adsorbate-free Mo(110) against non-crystalline Si3N4 with 4.3 NH2 and 4.3 NH per square nanometre, initial uptake of MoO2Br2 after the inhibitor aniline (100 Pa; a layer with a one-molecule gap in each cell wherever it stays), p_precursor = 10 Pa by transition-state theory on r2SCAN+rVV10 (no better than guessing on published processes) (remark: this method missed its lab check on sticking probabilities; first steps on ideal surfaces, not a film's selectivity; one patch of a glass that a learned potential made; the slab has a lower form; this approach missed its lab check on selectivity; uptake on Mo(110) may be too high) → log10[uptake rate on Mo(110) / uptake rate on Si3N4] at 250 °C 0.0, log10[uptake rate on Mo(110) / uptake rate on Si3N4] at 400 °C 0.0, log10[uptake rate on Mo(110) / uptake rate on Si3N4] at 550 °C 0.2